Simulation summary

When Ba₂YUS₆ in P2₁/c, No. 14 is calculated with r2SCAN+rVV10, the formation energy is -2.2 eV/atom.
When ScMn₂Pd₈ in C2/m, No. 12 is calculated with r²SCAN, the formation energy is -0.5 eV/atom.
We ran r2SCAN+U on FePaTcO₆ in P3̄1c, No. 163 and found that its formation energy is -2.4 eV/atom.
When RuRhP in Pnma is calculated with r²SCAN, the formation energy is -0.6 eV/atom.